DFT results

## Si0.5Ge0.5(100)-(2×1), with one Cl on each dimer atom, reaction Cl* + GeH4 → H* + GeH3Cl, 1.22 nm² cell, gas at 10 Pa
transition-state theory on r²SCAN+rVV10 results
remark: this method missed its lab check on sticking probabilities; one random arrangement of the alloy
log₁₀ of the net reaction rate per surface site (s⁻¹) at 150 °C, side reactions ignored: -13.7
log₁₀ of the net reaction rate per surface site (s⁻¹) at 250 °C, side reactions ignored: -10.7
log₁₀ of the net reaction rate per surface site (s⁻¹) at 350 °C, side reactions ignored: -8.7
log₁₀ of the net reaction rate per surface site (s⁻¹) at 450 °C, side reactions ignored: -7.2

## polar orthorhombic (Pca21) ZrO2, stress-free, single domain, axis 1 the long one and 3 along the polarization as counted from fluorite
PBEsol results
remark: not checked against measurements
piezoelectric tensor element e33: -1.56 C/m²
piezoelectric tensor element e31: -1.57 C/m²
piezoelectric tensor element e32: -1.80 C/m²
piezoelectric tensor element e15: -0.26 C/m²
piezoelectric tensor element e24: 0.78 C/m²